BaZrO3 (perovskite, 8 f.u. cell, 1 La in place of Ba, 1 N in place of O), most stable configuration found, fully relaxed cell, P1 symmetry by DFT (PBEsol) (remark: not checked against measurements) → lowest Γ-point optical phonon frequency (40-atom cell, no LO-TO splitting) 38 1/cm, frequency of the highest zone-center optical mode (40 atoms per cell, no LO/TO splitting) 800 1/cm
perovskite-type BaTiO3 incorporating 1 Ga on the Ti sublattice and 1 H in the interstices per 8 formula units, most stable configuration found, fully relaxed cell, P1 symmetry by DFT (PBEsol) (remark: not checked against measurements) → lowest Γ-point optical phonon frequency (41-atom cell, no LO-TO splitting) 74 1/cm, frequency of the highest zone-center optical mode (41 atoms per cell, no LO/TO splitting) 3205 1/cm
CaTiO3 perovskite with 1 W on Ti sites and 1 calcium vacancy per 8 f.u., most stable configuration found, fully relaxed cell, P1 symmetry by DFT (PBEsol) (remark: not checked against measurements) → lowest Γ-point optical phonon frequency (39-atom cell, no LO-TO splitting) 80 1/cm, frequency of the highest zone-center optical mode (39 atoms per cell, no LO/TO splitting) 869 1/cm
rutile TiO2 supercell (16 formula units) with 1 W substituting for Ti and 2 N for O, lowest-energy ordering among those sampled, stress-free cell, SG Fmm2 by DFT (PBEsol) (remark: not checked against measurements) → lowest Γ-point optical phonon frequency (48-atom cell, no LO-TO splitting) 41 1/cm, frequency of the highest zone-center optical mode (48 atoms per cell, no LO/TO splitting) 991 1/cm
anatase TiO2 with 2 W for Ti and 1 Ti vacancy in 16 formula units, lowest arrangement found, stress-free, space group C2 by DFT (PBEsol) (remark: not checked against measurements) → lowest Γ-point optical phonon frequency (47-atom cell, no LO-TO splitting) 65 1/cm, frequency of the highest zone-center optical mode (47 atoms per cell, no LO/TO splitting) 978 1/cm
Ca-alloyed RP Sr4Ti3O10 (1 Sr → Ca per 2 f.u.), P1 symmetry, relaxed to zero stress by DFT (PBEsol) (remark: not checked against measurements) → lowest Γ-point optical phonon frequency (34-atom cell, no LO-TO splitting) 54 1/cm, frequency of the highest zone-center optical mode (34 atoms per cell, no LO/TO splitting) 814 1/cm
Be-alloyed rock-salt MgO containing 8 Be in place of Mg per 16 formula units, lowest-energy configuration found, relaxed to zero stress, space group I41/a by DFT (PBEsol) (remark: not checked against measurements; the rock-salt cell is probably only metastable; the rock-salt cell is far from its ideal form) → lowest Γ-point optical phonon frequency (32-atom cell, no LO-TO splitting) 128 1/cm, frequency of the highest zone-center optical mode (32 atoms per cell, no LO/TO splitting) 921 1/cm
(001) superlattice composed of the perovskites BaTiO3 and BaZrO3, 1/1 superlattice, fully relaxed, space group Amm2 by DFT (PBEsol) (remark: not checked against measurements; its symmetry isn't settled; a negative frequency is imaginary) → lowest Γ-point optical phonon frequency (40-atom cell, no LO-TO splitting) -26 1/cm, frequency of the highest zone-center optical mode (40 atoms per cell, no LO/TO splitting) 812 1/cm